V_O + H near the interface of a-HfO2 on a-In3GaZn2O8, 0.0 Å from interface 2 on the amorphous HfO2 side by HISS (remark: one site in one model; one charge is only metastable; the glass itself may hold the carrier; the passivant doesn't stay bonded at the defect; includes a wider rearrangement of the stack; the same calculation in HSE06 missed its lab check) => ε(+3/+1) − E_VBM, a-In3GaZn2O8 3.28 eV
V_O defect in the interface region of a-Al2O3 on a-In3GaZn2O8, 1.3 Å from interface 1 on the amorphous Al2O3 side by TASK (remark: one site in one model; a metastable level in HSE06; the same calculation in HSE06 missed its lab check) => ε(+1/0) − E_VBM, a-In3GaZn2O8 1.91 eV